{"compound": "amorphous In-Zn mixed oxide with a molar In-to-Zn ratio of 5:1", "system": "In atom (bonded to 5 O; to 6 O without the defect; 2.86 Å from the defect) at an O vacancy (charge +2; the missing O was bonded to 3 In and 1 Zn; nearest metals Zn at 1.3 Å, In at 2.3 Å, In at 2.4 Å, In at 2.9 Å and Zn at 3.2 Å)", "method": "r2SCAN", "remark": "not checked against measurements; a learned potential made the glass; includes a lasting rearrangement of the glass; without the cell's charged background, about 0.2 eV higher per unit of positive charge; with the core hole its sign may differ", "initial-state contribution to the In 1s binding energy shift from the average over In atoms in the defect-free film [eV]": 0.31, "initial-state chemical shift of the In 1s XPS binding energy from the same atom's defect-free value [eV]": 0.54}
{"compound": "clean GaN(10-10)", "system": "C atom (in C2H5; bonded to 2 H and C, and to Ga of the surface; one of 2 alike) of reacted AlEt3 (split into C2H5Al (on Ga and N) and 2 × C2H5 (on Ga)), surface concentration Γ = 1.01 nm⁻²", "method": "r2SCAN+rVV10", "remark": "other products may be lower", "minimum bond distance r_min(C–H) [angstrom]": 1.09, "longest C–H bond length [angstrom]": 1.10, "C–C bond length [angstrom]": 1.53, "distance from adsorbate C to the bonded surface Ga atom [angstrom]": 1.99, "z coordinate relative to the highest non-hydrogen atom of the slab without adsorbate [angstrom]": 2.1}
{"compound": "gas-phase ligand-exchange reaction TiH(CH3)Cl2 + SiH4 → TiH2(CH3)Cl + SiH3Cl", "method": "PBE0-D3(BJ)//ωB97X-D3(BJ)", "remark": "not checked against measurements", "ΔH of reaction at 298 K [kJ/mol]": 121.8}
{"compound": "surface reaction CH3OH_ads → CH2OH_ads + H_ads on Ru(0001) with 9.8 × 10¹⁴ cm⁻² of preadsorbed CO", "system": "surface cell area 1.02 nm²", "method": "harmonic transition-state theory on RPBE//rev-vdW-DF2", "log10 of the forward rate constant in s⁻¹ at 200 °C": -0.5, "log10 of the forward rate constant in s⁻¹ at 300 °C": 1.8, "log10 of the forward rate constant in s⁻¹ at 400 °C": 3.4, "log10 of the reverse rate constant in s⁻¹ at 300 °C, per site at unit coverages": 5.9}
{"compound": "polar orthorhombic (Pca21) HfO2 with Ga on 9.38% of the cation sites and V on 9.38% of the cation sites", "system": "stress-free, one quasi-random Hf26Ga3V3O64 cell", "method": "r2SCAN+rVV10", "remark": "not checked against measurements", "mean optical dielectric constant": 5.02}
{"compound": "amorphous In-Ga mixed oxide with a molar In-to-Ga ratio of 2:1", "system": "O atom (neighbours Ga at 1.84 Å (which has 4 O), In at 2.19 Å (5 O), In at 2.44 Å (5 O), In at 2.44 Å (6 O); 2.33 Å from the defect) at an O vacancy (charge 0; the missing O was bonded to 2 In and 2 Ga; nearest metals Ga at 1.6 Å, In at 2.1 Å, Ga at 2.2 Å, In at 2.4 Å and Ga at 3.4 Å)", "method": "r2SCAN", "remark": "such values missed their lab check; a learned potential made the glass; the structure isn't a minimum in HSE06; the sign means little, as η is near 1", "¹⁷O quadrupole coupling constant (C_Q) [MHz]": 2.73, "electric field gradient asymmetry parameter": 0.97}
{"compound": "RuCp2 adsorbed on bare α-Al2O3(1-102)", "system": "associative (non-dissociative) adsorption at 0.82 nm⁻²", "method": "r2SCAN+rVV10", "shortest adsorbate-surface C(ads)···Al(surf) contact (non-bonded) [angstrom]": 2.89, "largest change in Ru–C bond distance upon adsorption [angstrom]": 0.014, "largest C-C bond length change upon adsorption [angstrom]": 0.010}
{"compound": "BN", "space_group": "F-43m", "system": "C on N's site next to Si on B's site, charge +1, spin 1/2, about C3v symmetry, nucleus: N with 4 B at 1.56 to 1.58 Å, 2.43 Å from the atom with the most spin, mean of 3 alike", "method": "r2SCAN on HSE06 geometries", "remark": "probably depends on the cell's size; in a test radical the isotropic part was over 25% off the all-electron value", "isotropic hyperfine parameter A_iso of ¹⁴N [MHz]": 5.24, "dipolar hyperfine coupling T of ¹⁴N (A∥ = A_iso + 2T) [MHz]": 3.63}
{"compound": "non-crystalline SiC hydrogenated to 42 at.% H (cell formula Si40C44H60)", "system": "reaction Si-H + CH3OH → Si-OCH3 + H2 of one molecule with one Si-H bond, at one 1.5 Å bond picked for a low transition state and for a low product, with the attacked Si bonded to 1 H and 3 C, and the leaving H to 1 Si", "method": "PBE0-D3(BJ) on r2SCAN+rVV10 geometries", "remark": "the same calculation in r2SCAN+rVV10 missed its lab check on reaction energies; the glass is a bond-switching model", "ΔE_r (free gas + empty glass → reacted glass + free gaseous byproduct, < 0 if favorable) [eV]": -0.91}
{"compound": "4H-SiC", "space_group": "P63mc", "system": "arsenic at an interstitial site (As(i))", "method": "HSE06", "remark": "a lower state may be missing; the guest may have taken a host atom's site; this method missed its lab check on levels", "ZPL position for electron capture by a center of charge +2 [eV]": 2.05, "relaxation energy for electron capture in charge state +2 [eV]": 0.45, "average phonon energy ⟨ħω⟩ for electron trapping at a defect of charge +2 [meV]": 118, "lower bound to the Huang-Rhys S factor for electron capture at a centre in charge state +2": 3.8, "classical electron capture barrier for charge state +2 [eV]": 1.45, "E_em (radiative e⁻ capture, initial charge +2) [eV]": 1.61}
{"compound": "bare monoclinic HfO2(001)", "system": "intact adsorbed HNMe2, coverage 0.95 per nm²", "method": "r2SCAN on r2SCAN+rVV10 geometries", "remark": "the surface is metastable, as it has a lower form", "vacuum level (VL) shift due to the adsorbate, referenced to the adsorbate-free surface [eV]": -0.99}
{"compound": "AlN(0001) surface with three F atoms per four surface Al atoms", "system": "surface F atom (bonded to Al, and to Zn of the adsorbate; 0.1 Å below the adsorbate-free surface's top heavy atom) beside intact adsorbed ZnEt2, surface concentration Γ = 1.00 nm⁻²", "method": "r2SCAN+rVV10", "remark": "the slab has an unscreened polarization field; at best metastable, as a reacted form is lower; a bond of the surface opens", "d_F-Al [angstrom]": 1.72, "d(F–Zn_ads) [angstrom]": 2.08}
{"compound": "a-InGaZnO4 at a surface coverage of 6.9 OH/nm²", "system": "reaction O-H* + Si2H6 → O-SiH3* + SiH4 (first ligand exchange), 1.16 nm² supercell", "method": "r2SCAN+rVV10", "remark": "one patch of a glass that a learned potential made", "saddle-point distance R(H···Si) of the bond formed in the reaction [angstrom]": 2.33, "saddle-point distance R(Si···O) of the bond formed in the reaction [angstrom]": 1.72, "saddle-point distance R(O···H) of the bond broken in the reaction [angstrom]": 1.02, "Si-Si distance at the transition state (a bond that the reaction breaks) [Å]": 3.07}
{"compound": "bare Al(111)", "system": "ordered monolayer of the thiol C11H22S (R-SH → RS* + ½ H2, R = undec-10-enyl), 4.15 molecules per nm², 2 per cell", "method": "optB88-vdW on rev-vdW-DF2 geometries", "remark": "this kind of calculation missed its lab check; such changes were mostly too negative; noisy by about 0.05 eV; a thicker slab binds a little more weakly", "WF shift vs. uncoated substrate [eV]": -0.47}
{"compound": "gaseous V(OH)4", "system": "name: tetrahydroxovanadium", "method": "binary-encounter-Bethe (BEB) theory on G0W0 levels//ωB97X-D3(BJ)", "remark": "not checked against measurements", "k_iz (Maxwellian, T_e = 2 eV) [m³/s]": 1.7e-16, "k_iz (Maxwellian, T_e = 3 eV) [m³/s]": 1.7e-15, "k_iz (Maxwellian, T_e = 5 eV) [m³/s]": 1.2e-14, "k_iz (Maxwellian, T_e = 10 eV) [m³/s]": 7.1e-14}
{"compound": "Si", "space_group": "Fd-3m", "system": "interstitial Ar at the Lomer edge dislocation, Burgers vector 1/2⟨110⟩, line along ⟨110⟩, glide plane (001), core structure: 5/7 ring, one defect per 15.4 Å of line", "method": "dielectric-dependent r2SCAN hybrid on r2SCAN geometries", "remark": "the same calculation in r2SCAN missed its lab check; the crystal between the cell's cores is strongly sheared", "binding energy to the dislocation in charge state 0 (positive = attractive) [eV]": 3.93}
{"compound": "elementary step Ni(C2H5)Cl* + * → Ni(C2H4)Cl* + H* on NiAl(100) with Al termination", "method": "r2SCAN+rVV10//rev-vdW-DF2", "remark": "this method puts whole depositions too far uphill", "energy of reaction with all species adsorbed separately [eV]": -0.30}
{"compound": "CH2CHCH2 on the Si-terminated IrSi(011) surface (axes b < a < c) with a precoverage of 5.1 Cl per nm²", "system": "surface cell area 1.57 nm²", "method": "rev-vdW-DF2", "remark": "this method missed its lab check on clean surfaces", "formation energy referenced to gas-phase CH4 and H2 [eV]": 2.68, "coverage-induced change in adsorption energy from the clean surface (positive if weaker) [eV]": 0.82}
{"compound": "pristine (-111) facet of m-ZrO2", "system": "O atom (bonded to C, and to Zr of the surface; O-C 1.19 Å, O-surface Zr 2.37 Å) of intact adsorbed CoCp(CO)2, surface concentration Γ = 0.75 nm⁻²", "method": "r2SCAN ΔSCF on r2SCAN+rVV10 geometries", "remark": "its lab check passed, but had no case like this; less sure, as electrons probably drifted into a level that the hole pulls down", "E_B(O 1s) (adsorbate-free surface E_vac = 0, calibrated to one experimental line) [eV]": 538.02, "ΔE_B(O 1s) relative to the substrate line [eV]": 2.87, "ΔBE_final(O 1s) vs. substrate peak [eV]": 0.70}
{"compound": "Ga3AlP4 (gallium aluminum phosphide)", "space_group": "P-43m", "system": "aluminum-site beryllium (Be(Al)), chemically ordered alloy", "method": "HSE06", "remark": "not checked against measurements", "maximum stable charge state [e]": 0.00, "lowest stable net charge [e]": -1}
{"compound": "hydroxylated rutile SnO2(110), with 4.7 terminal OH and 4.7 bridging OH per nm²", "system": "C atom (in C2H5O; bonded to 2 H, O and C) of the adsorbed product of the step OH* + EtOH → OEt* + H2O, coverage 0.78 per nm²", "method": "PBEsol ΔSCF on r2SCAN+rVV10 geometries", "remark": "its lab check passed, but had no case like this; the product may have lower forms", "E_B(C 1s) (adsorbate-free surface E_vac = 0, calibrated to one experimental line) [eV]": 290.89}
{"compound": "amorphous In-Ga mixed oxide with a molar In-to-Ga ratio of 1:5", "system": "O atom (bonded to 1 In and 2 Ga; 2.83 Å from the defect) at interstitial H (charge -1; as a hydroxyl; nearest metals Ga at 2.5 Å, Ga at 2.5 Å, Ga at 2.6 Å, Ga at 2.6 Å and Ga at 2.9 Å)", "method": "LAK on r2SCAN geometries", "remark": "such values missed their lab check; a learned potential made the glass; metals trap two of the electrons, and in HSE06 such forms are almost never as stable as charge +1; includes a lasting rearrangement of the glass", "¹⁷O quadrupole coupling constant (C_Q) [MHz]": 5.22}
{"compound": "a-ZrO2/a-Al2O3 stack", "system": "O atom (bonded to 3 Zr at 2.12 to 2.25 Å; 2.8 Å from the defect's centre; 4.2 Å into the amorphous ZrO2 from the interface) at an O vacancy (charge 0; 5.5 Å into the amorphous ZrO2 from the interface) in a stack", "method": "HSE06 ΔSCF", "remark": "atoms' shifts narrowly missed their lab check; one small model of the interface", "defect-induced shift in the O 1s binding energy of the same atom [eV]": -0.34}
{"compound": "InGaZnO₄ (R3m) doped with lead to 7.7×10²⁰ atoms/cm³ (6.25% of the gallium sites)", "system": "layered Ga/Zn ordering, periodically repeated neutral impurities, r2SCAN lattice of the pure host crystal, spin-orbit coupling not included", "method": "LAK on r2SCAN geometries", "remark": "not checked against measurements", "computed mean energy of the majority-spin Pb s level in the gap above the valence band edge [eV]": 1.36, "computed lowest energy of the majority-spin Pb s-like state in the forbidden gap, measured from the valence-band maximum [eV]": 1.13, "computed upper band edge of the in-gap Pb s level (majority spin) above the VB edge [eV]": 1.41, "fractional occupation of the majority-spin Pb s level within the gap [%]": 100, "fraction on the lead atom of the majority-spin Pb s level in the gap [%]": 33}